DFT results

With r2SCAN, we obtain for a neutral Cd vacancy (site 5 of 5) in PbCd5S2Se4 (space group Cm) (36-atom cell) a mean outward shift of the defect site's first shell of neighbours of 0.021 Å and a largest shift of a host atom of 0.666 Å.

With r2SCAN, we obtain for Al$_{Pt}^{0}$ (next to 2 Al, 1 Ge, 4 Pt and 4 Sc) in Sc$_2$Pt$_4$AlGe (space group Amm2, orthorhombic) (24-atom supercell) a mean outward shift of the defect site's first shell of neighbours of -0.027 Å and a largest shift of a host atom of 0.309 Å.

With r2SCAN, we obtain for V$_{F}^{0}$ (site 1 of 2) in Fr$_2$AsOF$_5$ (space group I4mm, tetragonal) (36-atom supercell) a mean outward shift of the defect site's first shell of neighbours of 0.014 Å and a largest shift of a host atom of 0.114 Å.

With r2SCAN, we obtain for a neutral Zr vacancy (site 3 of 3) in HfZr3O8 (space group Cm) (36-atom cell) a mean outward shift of the defect site's first shell of neighbours of 0.217 Å and a largest shift of a host atom of 0.451 Å.

Calculations on a neutral I vacancy (site 2 of 2) in RbK2LaI6 (space group R3) (30-atom cell) with r2SCAN yield a mean outward shift of the defect site's first shell of neighbours of -0.205 Å and a largest shift of a host atom of 0.700 Å.

With r2SCAN, we obtain for V$_{Zn}^{0}$ (6-fold site) in LaTi$_2$Zn$_9$ (space group C2/m, monoclinic) (36-atom supercell) a mean outward shift of the defect site's first shell of neighbours of -0.172 Å and a largest shift of a host atom of 0.186 Å.

Calculations on V$_{As}^{0}$ (site 2 of 5) in In$_2$Ga$_4$PAs$_5$ (space group Cm, monoclinic) (36-atom supercell) with r2SCAN yield a mean outward shift of the defect site's first shell of neighbours of -0.159 Å and a largest shift of a host atom of 0.725 Å.

Calculations on V$_{Sc}^{0}$ (site 2 of 4) in YScN$_2$ (space group Pmm2, orthorhombic) (32-atom supercell) with r2SCAN yield a mean outward shift of the defect site's first shell of neighbours of 0.197 Å and a largest shift of a host atom of 0.283 Å.

Calculations on V$_{Zn}^{0}$ in Zn$_2$CrAl$_3$O$_8$ (space group R-3m, rhombohedral) (28-atom supercell) with r2SCAN yield a mean outward shift of the defect site's first shell of neighbours of 0.055 Å and a largest shift of a host atom of 0.130 Å.

With r2SCAN, we obtain for V$_{F}^{0}$ in Rb$_2$CdNiF$_6$ (space group Fm-3m, cubic) (30-atom supercell) (remark: not the ground state) a mean outward shift of the defect site's first shell of neighbours of -0.094 Å and a largest shift of a host atom of 0.162 Å.

With r2SCAN, we obtain for a neutral V vacancy in Au3VSe4 (space group P-43m) (32-atom cell) a mean outward shift of the defect site's first shell of neighbours of 0.575 Å and a largest shift of a host atom of 0.779 Å.

Calculations on a neutral Zn vacancy (site 2 of 5) in Mg3Zn5O8 (space group R3m) (48-atom cell) with r2SCAN yield a mean outward shift of the defect site's first shell of neighbours of 0.247 Å and a largest shift of a host atom of 0.252 Å.

Calculations on V$_{Ti}^{0}$ (site 2 of 2) in Ti$_2$Mn$_2$Ir$_2$AlGe (space group P-4m2, tetragonal) (32-atom supercell) with r2SCAN yield a mean outward shift of the defect site's first shell of neighbours of -0.302 Å and a largest shift of a host atom of 0.619 Å.

With r2SCAN, we obtain for V$_{In}^{0}$ in In$_2$PBi (space group I-42d, tetragonal) (32-atom supercell) a mean outward shift of the defect site's first shell of neighbours of -0.318 Å and a largest shift of a host atom of 0.640 Å.

Calculations on Al$_{Zn}^{0}$ (next to 3 Al and 6 Mg) in MgZnAl (space group P31m, trigonal) (27-atom supercell) with r2SCAN yield a mean outward shift of the defect site's first shell of neighbours of 0.048 Å and a largest shift of a host atom of 0.059 Å.

Calculations on V$_{Pt}^{0}$ in PtAs (space group P-3m1, trigonal) (36-atom supercell) with r2SCAN yield a mean outward shift of the defect site's first shell of neighbours of -0.135 Å and a largest shift of a host atom of 0.142 Å.